Calculated properties

rev-vdW-DF2 run on H2/NiAl(110) with mixed Al/Ni termination finished: H-H bond length of the adsorbed species = 0.75 Å
rev-vdW-DF2 run on H2(ads) on θ-CuAl2(001) (Al-term., 8.2 CH3/nm² preadsorbed), 1.46 nm² surface supercell finished: H-H bond length of the adsorbed species = 0.75 Å
rev-vdW-DF2 run on H2 adsorbate on Si-terminated RhSi(011) with the MnP structure (lattice axes b < a < c) finished: H-H bond length of the adsorbed species = 0.75 Å
rev-vdW-DF2 run on H2 adsorbate on IrSi(011) with Si termination, indexed with axes b < a < c finished: H-H bond length of the adsorbed species = 0.75 Å
rev-vdW-DF2 run on H2 adsorbed on Si-terminated tetragonal MoSi2(112) precovered with 16.9 F per nm², 1.24 nm² cell (remark: the surface itself rearranges; may include a further rebuilding of the surface) finished: H-H bond length of the adsorbed species = 0.75 Å
rev-vdW-DF2 run on H2 adsorbed on Ir(111) precovered with 3.1 acac per nm², 1.61 nm² cell, acac: acetylacetonate (remark: an adsorbed state may be short-lived; only a state on top of the layer, and a chemisorbed one may have been missed; it may split as it lands; the layer has a lower arrangement that the search missed; the search may have missed a lower arrangement of the layer) finished: H-H bond length of the adsorbed species = 0.75 Å